Calculated properties

BaLaMg17 (R3m) / r2SCAN meta-GGA / unsigned quadrupole coupling constant (QCC) of La: 2.87 MHz / maximum lanthanum nuclear quadrupole resonance (NQR) frequency: 0.616 MHz
intermetallic CaMgAu2 (#166) / r2SCAN meta-GGA / unsigned quadrupole coupling constant (QCC) of Mg: 10.7 MHz / maximum magnesium nuclear quadrupole resonance (NQR) frequency: 3.20 MHz